DFT results

compound, space group, case, functional, remark, result
In2AlP2As, Imm2, -, DFT (PBEsol), -, computed bandgap energy 0.99 eV
Pb2ZrHfO6, P4/mmm, -, DFT (PBEsol), doubtful, CBM effective mass 0.27 mₑ
Mg3P2, P-3m1, -, DFT (PBEsol), -, bulk elastic modulus 64 GPa
Ge2Si4C, Cm, -3% biaxial strain parallel to (010), DFT (PBEsol), -, N(E) within ~0.4 eV of E_F 0.089 states/eV per atom
anti-K2NiF4-type Ca4Sb2O, -, -, DFT (PBEsol), -, formation enthalpy -1.68 eV per atom
Ni3SO6, R3, -0.75% biaxial strain parallel to (0001), MACE-MPA-0 (machine-learned potential), not the ground state, average volume per atom 9.3 Å^3/atom
YAlN2, P4/mmm, -, DFT (PBE), -, bulk elastic modulus 173 GPa
Li2RbBiI6, Fm-3m, -, SevenNet-0 (machine-learned potential), -, bulk elastic modulus 21 GPa